Calculated properties

According to HSE06, C on B's site next to C on B's site in h-BN (space group P63/mmc) (at the measured lattice, charge +1, spin 1/2, about C2v symmetry, nucleus: B with 3 N at 1.44 to 1.47 Å, 2.5 Å from the atom with the most spin, mean of 2 alike) (remark: in a test radical the isotropic part was over 25% off the all-electron value) has an isotropic ¹¹B hyperfine coupling constant of 1.50 MHz and an axial part b of the boron-11 hyperfine tensor (where A∥ = a + 2b) of 1.36 MHz.